Calculations on FeNi8 [I4/mmm] with DFT-r2SCAN (remark: metallic, and in good metals electrons carry most of the heat) yield a B/G of 2.02, a longitudinal sound velocity of 6.31 km/s, a transverse acoustic velocity of 3.45 km/s, a Debye velocity of 3.84 km/s, a characteristic Debye temperature Θ of 521 K and a minimum lattice thermal conductivity of 1.5 W/m·K.
With DFT-r2SCAN, we obtain for LaPt2Al5 [Immm] (remark: metallic, and in good metals electrons carry most of the heat) a B/G of 1.79, a longitudinal sound velocity of 5.05 km/s, a transverse acoustic velocity of 2.86 km/s, a Debye velocity of 3.18 km/s, a characteristic Debye temperature Θ of 357 K and a minimum lattice thermal conductivity of 0.85 W/m·K.
With r2SCAN+rVV10, we obtain for orthorhombic Ca3Pt [Cmcm] (remark: metallic, and in good metals electrons carry most of the heat) a B/G of 1.86, a longitudinal sound velocity of 3.47 km/s, a transverse acoustic velocity of 1.94 km/s, a Debye velocity of 2.16 km/s, a characteristic Debye temperature Θ of 207 K and a minimum lattice thermal conductivity of 0.42 W/m·K.
Calculations on Ba2ZnIrO6 [Fm-3m] with DFT-r2SCAN yield a B/G of 2.22, a longitudinal sound velocity of 5.34 km/s, a transverse acoustic velocity of 2.83 km/s, a Debye velocity of 3.17 km/s, a characteristic Debye temperature Θ of 398 K and a minimum lattice thermal conductivity of 1.1 W/m·K.
With DFT-r2SCAN, we obtain for hexagonal LaSc2Ga6 [P6/mmm] (remark: metallic, and in good metals electrons carry most of the heat) a B/G of 1.54, a longitudinal sound velocity of 5.03 km/s, a transverse acoustic velocity of 2.97 km/s, a Debye velocity of 3.29 km/s, a characteristic Debye temperature Θ of 358 K and a minimum lattice thermal conductivity of 0.81 W/m·K.
Calculations on C18H12F4I2N2 [P-1] with r2SCAN+rVV10 yield a B/G of 1.97, a longitudinal sound velocity of 3.32 km/s, a transverse acoustic velocity of 1.82 km/s, a Debye velocity of 2.03 km/s, a characteristic Debye temperature Θ of 268 K and a minimum lattice thermal conductivity of 0.76 W/m·K.
Calculations on Mo3Al2GeSi3 [C2] with DFT-r2SCAN (remark: metallic, and in good metals electrons carry most of the heat) yield a B/G of 1.37, a longitudinal sound velocity of 7.67 km/s, a transverse acoustic velocity of 4.66 km/s, a Debye velocity of 5.15 km/s, a characteristic Debye temperature Θ of 634 K and a minimum lattice thermal conductivity of 1.6 W/m·K.
Calculations on monoclinic Ca2CuGa [P21/m] with DFT-r2SCAN (remark: metallic, and in good metals electrons carry most of the heat) yield a B/G of 2.31, a longitudinal sound velocity of 4.19 km/s, a transverse acoustic velocity of 2.19 km/s, a Debye velocity of 2.45 km/s, a characteristic Debye temperature Θ of 249 K and a minimum lattice thermal conductivity of 0.56 W/m·K.
With DFT-r2SCAN, we obtain for monoclinic Sc3O2Se2 [C2/m] (remark: metallic, and in good metals electrons carry most of the heat) a B/G of 1.86, a longitudinal sound velocity of 6.07 km/s, a transverse acoustic velocity of 3.39 km/s, a Debye velocity of 3.78 km/s, a characteristic Debye temperature Θ of 437 K and a minimum lattice thermal conductivity of 1.1 W/m·K.
With DFT-r2SCAN, we obtain for orthorhombic Ta3Nb3Rh2 [Pmm2] (remark: metallic, and in good metals electrons carry most of the heat) a B/G of 2.13, a longitudinal sound velocity of 5.41 km/s, a transverse acoustic velocity of 2.91 km/s, a Debye velocity of 3.25 km/s, a characteristic Debye temperature Θ of 376 K and a minimum lattice thermal conductivity of 0.94 W/m·K.
Calculations on NaTiF4 [Pbcn] with r2SCAN+U yield a B/G of 2.20, a longitudinal sound velocity of 5.27 km/s, a transverse acoustic velocity of 2.80 km/s, a Debye velocity of 3.13 km/s, a characteristic Debye temperature Θ of 395 K and a minimum lattice thermal conductivity of 1.1 W/m·K.
Calculations on BaAg2InGa [Imm2] with DFT-r2SCAN (remark: metallic, and in good metals electrons carry most of the heat) yield a B/G of 2.73, a longitudinal sound velocity of 3.31 km/s, a transverse acoustic velocity of 1.64 km/s, a Debye velocity of 1.84 km/s, a characteristic Debye temperature Θ of 187 K and a minimum lattice thermal conductivity of 0.43 W/m·K.